r²SCAN gives Cu2Sb2Sr in P4/nmm a zz component of the Sr electric-field-gradient tensor in its principal axis system of 1.86 ×10²¹ V/m², an electric field gradient asymmetry η at the strontium nucleus of 0.00, a magnitude of CQ(Sr) of 13.7 MHz and a maximum strontium nuclear quadrupole resonance (NQR) frequency of 2.29 MHz. r²SCAN gives Cr2NiRu in P4/mmm a volume of 12 Å³/atom. r²SCAN+U gives F6FeKNi in P312 an effective mass of holes in the a–b plane of 33 m0. r²SCAN gives GaPd5Se in P4/mmm a reflectance at 450 nm of 58 %, a reflectance at 550 nm of 60 %, a reflectance at 633 nm of 65 % and a reflectance at 650 nm of 67 %. r²SCAN+rVV10 gives BiCl6InMg in P-31c a formation energy relative to the convex hull of 84 meV per atom, an E_coh of 3.14 eV atom⁻¹, a ρ_calc of 3.49 g/cc and a spin-orbit-corrected formation energy per atom of -1.440 eV atom⁻¹. r²SCAN predicts that O3SnTa in C2 has an interband part of Im ε(ω) at a photon energy of 3 eV of 2.8 and an interband part of Im ε(ω) at a photon energy of 5 eV of 3.8. r²SCAN+U predicts that BaCrF8Sr2 in P-1 has a K/G of 1.97, a longitudinal elastic wave velocity (vl) of 4.38 km s⁻¹, a vt of 2.41 km s⁻¹, an average speed of sound of 2.68 km s⁻¹, a Debye temperature θD of 314 K and a lower limit of lattice thermal conductivity of 0.79 W m⁻¹ K⁻¹. r²SCAN+rVV10 predicts that Cl3I3KNb in R3m has a zz component of the K electric-field-gradient tensor in its principal axis system of 0.21 ×10²¹ V/m², an electric field gradient asymmetry η at the potassium nucleus of 0.00, a magnitude of CQ(K) of 0.304 MHz, a maximum potassium nuclear quadrupole resonance (NQR) frequency of 0.152 MHz, a zz component of the Nb electric-field-gradient tensor in its principal axis system of 0.017 ×10²¹ V/m² and an electric field gradient asymmetry η at the niobium nucleus of 0.00. r²SCAN predicts that CuGa2Pd in P4/mmm has a volume of 14 Å³/atom. r²SCAN gives antiperovskite Mn3PdN in Pm-3m a maximum sphere-projected spin moment of 3.32 μB. r²SCAN+rVV10 gives (C10H10N2)(C4O4) in P-1 an average Bader volume of C of 9.5 Å³, an average Bader volume of H of 4.3 Å³, an average Bader volume of O of 17.0 Å³ and an average Bader volume of N of 13.1 Å³. r²SCAN gives CaIrSnZn in Amm2 a NN Ir–Zn separation of 2.62 angstrom, a NN Ir–Sn separation of 2.65 angstrom and a NN Ca–Ir separation of 2.84 angstrom.